According to r²SCAN, the carbon-carbon pair (C_N–C_N) in c-BN (in the q = 0 charge state) (remark: such values missed their lab check, which had only other elements) has an initial-state B 1s core-level binding energy shift relative to the pristine crystal for an atom 1.2 Å from the defect center of -0.60 eV, an initial-state EB(defective) − EB(pristine) for B 1s, averaged over 4 atoms 2.0 Å from the defect center of -1.03 eV and an initial-state EB(defective) − EB(pristine) for B 1s, averaged over 2 atoms 2.7 Å from the defect center of 0.13 eV.
At the PBEsol on HSE06 geometries level, C on O's site next to N on O's site in monoclinic ZrO2 (P21/c) (charge 0, spin 1/2, on the O site with 4 Zr at a mean 2.21 Å and the O site with 3 Zr at a mean 2.09 Å, about C1 symmetry, nucleus: Zr with 6 O at 2.07 to 2.31 Å and 1 C at 2.41 Å, 3.69 Å from the atom with the most spin) (remark: this charge is never the stable one; the isotropic part is numerically unsure by about 3 MHz; the isotropic part lacks core polarization) shows an a_iso(⁹¹Zr) of -4.10 MHz.
According to r²SCAN+rVV10//rev-vdW-DF2, Zr(CH3CH(CH2)CH3)I3 adsorbed on Al-terminated D023-ZrAl3(110) (remark: the same calculation in rev-vdW-DF2 missed its lab check) has a formation energy referenced to solid Zr and gas-phase CH4, HI and H2 of -4.09 eV.
According to r²SCAN-D4//ωB97X-D3(BJ), gas-phase ligand exchange between SiH2I2 and SiCl(CH3)3 to form SiH2ClI and SiI(CH3)3 (remark: not checked against measurements) has a ΔH_rxn at 298 K of 3.4 kJ mol⁻¹.
According to transition-state theory on RPBE with r²SCAN+rVV10's prefactor, the isolated Ag adatom on Cu(111) at an A step (square microfacet) (remark: the same calculation in r2SCAN+rVV10 missed its lab check on barriers; the prefactor is assumed, and may be tenfold off) has a rate constant k(25 °C) per path for descent of the step by the exchange mechanism of 2600 s⁻¹, a rate constant k(100 °C) per path for descent of the step by the exchange mechanism of 140000 s⁻¹, a rate constant k(250 °C) per path for descent of the step by the exchange mechanism of 1.4e+07 s⁻¹ and a rate constant k(400 °C) per path for descent of the step by the exchange mechanism of 1.7e+08 s⁻¹.
At the r²SCAN level, an O atom (bonded to 2 In and 2 Ga; 3.38 Å from the defect) at an O vacancy (charge +2; the missing O was bonded to 2 In and 1 Ga; nearest metals Ga at 1.7 Å, In at 2.1 Å, In at 2.3 Å, In at 3.2 Å and Ga at 3.3 Å) in amorphous InGaZnO_x (In/Ga/Zn molar ratio 3/1/1) (remark: such values missed their lab check; a learned potential made the glass) shows a NQCC C_Q for ¹⁷O of -2.48 MHz and an asymmetry parameter of the nuclear quadrupole interaction of 0.69.
At the HSE06 level, antimony substituting for silicon in α-quartz SiO2 (P3_221) (remark: this method missed its lab check on levels) shows a classical barrier for nonradiative hole capture in charge state -1 of 1.10 eV.
According to rev-vdW-DF2 on r²SCAN+rVV10 geometries, one N2 molecule in glassy Al3O3N (most stable site in a single supercell, center 2.15 Å from the nearest unperturbed host atom, shortest guest–host distance d(N–Al) = 2.36 Å) (remark: not checked against measurements; a learned potential made the glass; for the intact gas, which may also react with the glass) has a solution energy (relative to the free gas, negative if bound) of 2.08 eV.
According to LAK on r²SCAN geometries, a Zn atom (bonded to 4 O; to 5 O without the defect; 2.35 Å from the defect) at an O vacancy (charge +2; the missing O was bonded to 5 Zn; nearest metals Zn at 2.3 Å, Zn at 2.3 Å, Zn at 2.4 Å, Zn at 2.6 Å and Zn at 2.7 Å) in amorphous gallium-zinc oxide (1:5 Ga:Zn) (remark: such values missed their lab check; a learned potential made the glass; includes a lasting rearrangement of the glass; the sign means little, as η is near 1) has an electric quadrupole interaction constant C_Q(⁶⁷Zn) of -15.8 MHz.
According to r²SCAN with semicore states, an O atom (bonded to 2 In and 2 Ga at 1.92 to 2.24 Å) in amorphous InGaZnO_x (In/Ga/Zn molar ratio 3/2/1) (non-defective cell, melt-quench realization 7) (remark: such values missed their lab check; a learned potential made the glass) has a NQCC C_Q for ¹⁷O of 3.41 MHz.
According to GGA-PBEsol, nickel substituting for hafnium in baddeleyite-type HfO2 (q = -2, 2 unpaired spins) has a separation between nickel and its 7th closest neighboring oxygen atom of 2.70 Å and a k_stretch(Ni–O) for the 7th nearest O of -0.5 eV/Å².
According to RPBE on rescaled rev-vdW-DF2 geometries, a layer of N atoms adsorbed on stepped Rh(211) (θ_N = 9.9 atoms/nm²) (remark: the same calculation in rev-vdW-DF2 missed its lab check on pure metals; metastable, as a structure with two adatoms bonded lies lower) has an E_ads per N atom vs. gas-phase NH3 − (3/2) H2, negative when exothermic of 1.24 eV.